Computed values

Within rVV10, a Br-on-Se substitution (site 2 of 6) in HfSe6Te2Zr3 in P3m1 (1 of 18 replaced) is found to have a ΔE_sub of -0.16 eV.